Simulation summary

Q: What does r2SCAN+rVV10 give for the etch step (*O)SiF2(CH3) + HF(g) + H2O(g) → *OH + H2O(g) + SiF3(CH3)(g) (HF breaking the last Si-O back bond, with H2O as the proton's relay) on (101)-oriented α-cristobalite SiO₂ with 4.9 single surface silanol groups per square nanometer (1.63 nm² cell) (remark: not checked against measurements)?
A: The combined adsorption energy E_ads of both molecules in the pre-reaction complex (negative if favourable) is -1.44 eV, the reaction energy from separated reactants to separated products is -0.04 eV, the reaction energy from separated reactants to adsorbed products is -1.14 eV and the E(both gaseous products desorbed) − E(both adsorbed) is 1.10 eV.

Task: estimate the r2SCAN+rVV10 result for the reaction N-AlEt2* + NH3 + NH3 → N-AlEt(NH2)* + C2H6 + NH3 (co-reactant's ligand exchange; following N-H* + AlEt3 → N-AlEt2* + C2H6; the grafted Al is bonded to one N and two NH2 of the surface) on β-Si₃N₄(0001) functionalized with 6.0 NH₂ and 6.0 NH per square nanometer (1.50 nm² cell) (remark: not checked against measurements; includes a rearrangement of the surface; other bonds change too).
Answer: E_ads of both molecules co-adsorbed before reaction, negative when bound -1.30 eV